First-principles data

HSE06 on r2SCAN geometries predicts that a Zn atom (bonded to 4 O; 3.08 Å from the defect) at interstitial H (charge +1; as a hydroxyl; nearest metals Zn at 2.3 Å, Zn at 2.5 Å, In at 2.7 Å, Ga at 2.9 Å and Ga at 3.0 Å) in amorphous phase of In-Ga-Zn-O with 2:2:1 cation stoichiometry (remark: such values missed their lab check; a learned potential made the glass; includes a lasting rearrangement of the glass) has a quadrupole coupling C_Q of ⁶⁷Zn of -21.0 MHz.
LAK on r2SCAN geometries predicts that a Zn atom (bonded to 4 O; 3.14 Å from the defect) at an O vacancy (charge +2; the missing O was bonded to 1 In, 1 Ga and 2 Zn; nearest metals Zn at 1.7 Å, Zn at 2.1 Å, Ga at 2.3 Å, In at 2.7 Å and Zn at 3.1 Å) in amorphous phase of In-Ga-Zn-O with 1:1:4 cation stoichiometry (remark: such values missed their lab check; a learned potential made the glass) has a quadrupole coupling C_Q of ⁶⁷Zn of -20.6 MHz.
HSE06 on r2SCAN geometries predicts that a Zn atom (bonded to 5 O; to 4 O without the defect; 3.24 Å from the defect) at an O vacancy (charge 0; the missing O was bonded to 4 In; nearest metals In at 1.7 Å, In at 1.9 Å, In at 2.1 Å, In at 2.6 Å and Zn at 3.2 Å) in amorphous phase of In-Ga-Zn-O with 5:1:3 cation stoichiometry (remark: such values missed their lab check; a learned potential made the glass; it may ionize in a larger cell) has a quadrupole coupling C_Q of ⁶⁷Zn of 8.6 MHz.
r2SCAN gives a Zn atom (bonded to 3 O at 1.84 to 1.91 Å) in amorphous InGaZnO4 of low density (4.75 g/cm³) (defect-free, quenched sample 3) (remark: such values missed their lab check; a learned potential made the glass) a quadrupole coupling C_Q of ⁶⁷Zn of 51.6 MHz and a field-gradient asymmetry η of 0.40.
HSE06 on r2SCAN geometries predicts that a Zn atom (bonded to 4 O; 3.44 Å from the defect) at an O vacancy holding one H (charge -1; as H on metal; the missing O was bonded to 1 In, 1 Ga and 2 Zn; nearest metals Zn at 2.0 Å, In at 2.1 Å, Zn at 2.3 Å, Ga at 2.4 Å and Zn at 2.9 Å) in amorphous phase of In-Ga-Zn-O with 5:1:6 cation stoichiometry (remark: such values missed their lab check; a learned potential made the glass; it may ionize in a larger cell; metals trap two of the electrons, and in HSE06 such forms are almost never as stable as charge +1; the sign means little, as η is near 1) has a quadrupole coupling C_Q of ⁶⁷Zn of -26.1 MHz.
r2SCAN with semicore states gives a Zn atom (bonded to 5 O at 1.90 to 2.19 Å) in amorphous In-Ga-Zn oxide (In:Ga:Zn = 1:3:6) (defect-free, quenched sample 3) (remark: such values missed their lab check; a learned potential made the glass) a quadrupole coupling C_Q of ⁶⁷Zn of 26.6 MHz.
LAK on r2SCAN geometries gives a Zn atom (bonded to 4 O; 3.11 Å from the defect) at interstitial H (charge -1; as H on metal; nearest metals Zn at 1.7 Å, Zn at 1.8 Å, Ga at 2.5 Å, Zn at 3.1 Å and Ga at 3.3 Å) in a-Ga-Zn-O (cation ratio Ga:Zn = 1:1) (remark: such values missed their lab check; a learned potential made the glass; usually not the lowest form at this charge) a quadrupole coupling C_Q of ⁶⁷Zn of 13.0 MHz.
HSE06 on r2SCAN geometries gives a Zn atom (bonded to 4 O; to 5 O without the defect; 2.54 Å from the defect) at interstitial H (charge -1; as a hydroxyl; nearest metals Zn at 2.5 Å, Ga at 2.6 Å, In at 2.8 Å, In at 2.9 Å and In at 3.0 Å) in amorphous In-Ga-Zn oxide (In:Ga:Zn = 2:3:1) (remark: such values missed their lab check; a learned potential made the glass; metals trap two of the electrons, and in HSE06 such forms are almost never as stable as charge +1; includes a lasting rearrangement of the glass; the sign means little, as η is near 1) a quadrupole coupling C_Q of ⁶⁷Zn of -23.0 MHz.
r2SCAN with semicore states gives a Zn atom (bonded to 4 O at 1.92 to 2.02 Å) (the higher in coupling of 2 such) in a-Ga-Zn-O (cation ratio Ga:Zn = 1:2) (pristine structure from quench run 1) (remark: such values missed their lab check; a learned potential made the glass) a quadrupole coupling C_Q of ⁶⁷Zn of 18.6 MHz.
r2SCAN with semicore states predicts that a Zn atom (bonded to 4 O at 1.90 to 2.02 Å) in amorphous phase of In-Ga-Zn-O with 4:2:3 cation stoichiometry (pristine structure from quench run 5) (remark: such values missed their lab check; a learned potential made the glass) has a quadrupole coupling C_Q of ⁶⁷Zn of -15.8 MHz.
r2SCAN gives a Zn atom (bonded to 4 O and 1 H; to 4 O without the defect; 1.99 Å from the defect) at interstitial H (charge -1; as H on metal; nearest metals Ga at 1.7 Å, Zn at 2.0 Å, Zn at 2.4 Å, Zn at 2.8 Å and Zn at 3.2 Å) in amorphous phase of In-Ga-Zn-O with 2:1:3 cation stoichiometry (remark: such values missed their lab check; a learned potential made the glass; usually not the lowest form at this charge) a quadrupole coupling C_Q of ⁶⁷Zn of 18.8 MHz and a field-gradient asymmetry η of 0.54.
r2SCAN predicts that a Zn atom (bonded to 4 O; 3.45 Å from the defect) at interstitial H (charge -1; as a hydroxyl; nearest metals Zn at 2.4 Å, Zn at 2.4 Å, In at 2.5 Å, In at 2.6 Å and Zn at 3.4 Å) in a-In-Zn-O (cation ratio In:Zn = 1:3) (remark: such values missed their lab check; a learned potential made the glass; it may ionize in a larger cell; metals trap two of the electrons, and in HSE06 such forms are almost never as stable as charge +1) has a quadrupole coupling C_Q of ⁶⁷Zn of 17.6 MHz and a field-gradient asymmetry η of 0.64.
HSE06 on r2SCAN geometries gives a Zn atom (bonded to 4 O; 3.76 Å from the defect) at an O vacancy holding one H (charge +1; as H on metal; the missing O was bonded to 4 Zn; nearest metals Zn at 1.8 Å, Zn at 1.9 Å, Zn at 1.9 Å, Zn at 2.7 Å and Ga at 3.8 Å) in a-Ga-Zn-O (cation ratio Ga:Zn = 1:5) (remark: such values missed their lab check; a learned potential made the glass; the sign means little, as η is near 1) a quadrupole coupling C_Q of ⁶⁷Zn of -25.7 MHz.
LAK on r2SCAN geometries gives a Zn atom (bonded to 4 O; 3.69 Å from the defect) at interstitial H (charge -1; as H on metal; nearest metals Ga at 1.6 Å, Ga at 2.5 Å, Ga at 2.8 Å, Ga at 3.0 Å and Ga at 3.3 Å) in a-Ga-Zn-O (cation ratio Ga:Zn = 5:1) (remark: such values missed their lab check; a learned potential made the glass; usually not the lowest form at this charge) a quadrupole coupling C_Q of ⁶⁷Zn of 27.4 MHz.
LAK on r2SCAN geometries predicts that a Zn atom (bonded to 4 O at 1.97 to 2.11 Å) in amorphous phase of In-Ga-Zn-O with 3:1:1 cation stoichiometry (pristine structure from quench run 3) (remark: such values missed their lab check; a learned potential made the glass) has a quadrupole coupling C_Q of ⁶⁷Zn of 36.2 MHz.
HSE06 on r2SCAN geometries predicts that a Zn atom (bonded to 3 O and 1 H; to 3 O without the defect; 1.69 Å from the defect) at an O vacancy holding one H (charge +1; as H on metal; the missing O was bonded to 1 In, 1 Ga and 1 Zn; nearest metals Zn at 1.7 Å, Ga at 2.0 Å, In at 2.6 Å, Ga at 3.1 Å and Ga at 3.2 Å) in amorphous phase of In-Ga-Zn-O with 1:3:2 cation stoichiometry (remark: such values missed their lab check; a learned potential made the glass) has a quadrupole coupling C_Q of ⁶⁷Zn of 24.1 MHz.